{"formula": "Ca2 Mg1 S2 Te1", "sg": "Immm", "xc": "HSE06", "remark": "doubtful: the cell and its end members may not have kept one structure", "mixing energy relative to Ca₂MgS₃ and Ca₂MgTe₃ in the Immm structure [meV/atom]": 66.36}